First-principles data

Rh1 Sb1 Y2 (space group Amm2) by r²SCAN -> Y 4d PDOS at EF (states/eV/Y atom) 0.24, Rh 4d PDOS at EF (states/eV/Rh atom) 0.25, Sb 5s PDOS at EF (states/eV/Sb atom) 0.010, Sb 5p PDOS at EF (states/eV/Sb atom) 0.21
Cu14 Ga1 Zn1 (space group Amm2) by r²SCAN -> Cu 3d PDOS at EF (states/eV/Cu atom) 0.10, Zn 3d PDOS at EF (states/eV/Zn atom) 0.010, Ga 4s PDOS at EF (states/eV/Ga atom) 0.087, Ga 4p PDOS at EF (states/eV/Ga atom) 0.47
C1 O5 Sc5 (space group C2/m) by r²SCAN -> Sc 3d PDOS at EF (states/eV/Sc atom) 0.35, C 2p PDOS at EF (states/eV/C atom) 0.048, O 2p PDOS at EF (states/eV/O atom) 0.024
Fe2 Ni1 Pt5 (space group Pbam) by r²SCAN -> Fe 3d PDOS at EF (states/eV/Fe atom) 0.57, Ni 3d PDOS at EF (states/eV/Ni atom) 0.77, Pt 5d PDOS at EF (states/eV/Pt atom) 0.41